Simulation summary

PBEsol predicts that CuZnMg2O4 in Pm (remark: doubtful: the cell and its end members may not have kept one structure) has an enthalpy of mixing ΔH_mix from the Pmn21 end members MgZnO2 and MgCuO2 of 85.71 meV per atom.